Calculated properties

| Crystal | Case | Method | Remark | ¹⁷O quadrupole coupling constant (C_Q) [MHz] |
|---|---|---|---|---|
| non-crystalline Ga2O3 | O atom (bonded to 3 Ga at 1.86 to 1.95 Å) (the lower in coupling of 2 such), defect-free, quenched sample 6 | HSE06 on r²SCAN geometries | such values missed their lab check; a learned potential made the glass | 6.27 |